Calculations on an O atom (in C3H11HfO3Si; bonded to H and Hf; accepting an H bond from O; one of 2 alike) of the adsorbed product of the step Hf-O-H* + SiMe3(NMe2) → Hf-O-SiMe3* + HNMe2 (earlier: HfCl4 binds at O-H and loses Cl as HCl, then H2O replaces the grafted group's Cl with OH, releasing HCl (three times)) on hydroxylated α-cristobalite SiO$_{2}$(101) (single silanols, 4.9 OH/nm²) (at a coverage of 0.61/nm²) with r2SCAN+rVV10 (remark: the product may have lower forms) yield a bond distance R(O–H) of 0.96 Å, a bond distance R(O–Hf) of 1.98 Å, a r(H···A) as hydrogen-bond acceptor from O–H of 1.83 Å and a height relative to the topmost heavy atom of the surface before adsorption of 1.6 Å. Calculations on a surface O atom (bonded to H and 2 Al; donating an H bond to O; 2.5 Å below the adsorbate-free surface's top heavy atom) beside intact adsorbed GaCl3 on OH-terminated amorphous Al$_{2}$O$_{3}$ (7.2 OH nm⁻²) (at a coverage of 0.90/nm²) with r2SCAN+rVV10 (remark: one small patch, and a learned potential made the glass; the surface is metastable, as it has a lower form; a bond of the surface opens) yield a bond distance R(O–H) of 1.00 Å, a d$_{min}$(O–Al) of 1.78 Å, a longest O–Al bond length of 1.80 Å and a hydrogen-bond distance from the donated H to the O acceptor of 1.68 Å. Calculations on a surface O atom (bonded to H, and to C of the adsorbate; donating an H bond to O; 0.2 Å below the adsorbate-free surface's top heavy atom) beside reacted HCHO (turned into CH3O2 (with OH from the slab, on Hf)) on OH-terminated amorphous HfO$_{2}$ (6.7 OH nm⁻²) (at a coverage of 0.84/nm²) with r2SCAN+rVV10 (remark: one small patch, and a learned potential made the glass; other products may be lower) yield a bond distance R(O–H) of 0.98 Å, an O–C bond length to the adsorbate of 1.39 Å and a hydrogen-bond distance from the donated H to the O acceptor of 1.79 Å.